Calculated properties

YAuSnS3 (Cmcm), -0.75% biaxial strain in the (001) plane by HSE06 hybrid DFT => calculated E_g (direct) 1.440 eV
Y3PdMg2 (P4/mmm) by r2SCAN meta-GGA => ρ_calc 4.609 g/cm^3, average nearest-neighbor distance 3.160 Å, a-axis lattice constant 3.644 Å, c-axis lattice parameter 11.44 Å, Mg-site bond length averaged over the 14 nearest neighbours 3.469 Å